Computed values

Q: What does r2SCAN+U give for tetragonal RhNiSr₂O₆ (I4/m, tetragonal)?
A: The occupation n_3d per Ni atom is 8.1, the Ni 3d-band center vs. VBM (occupied states) is -2.90 eV, the occupation n_4d per Rh atom is 6.5, the Rh 4d-band center vs. VBM (occupied states) is -4.83 eV, the occupation n_2p per O atom is 5.0 and the O 2p-band center vs. VBM (occupied states) is -2.30 eV.